First-principles data

| Compound | Space group | Method | Atomic volume [A^3/atom] |
|---|---|---|---|
| monoclinic NaMgSi3N5 | P2_1, no. 4 | r2SCAN | 10.6 |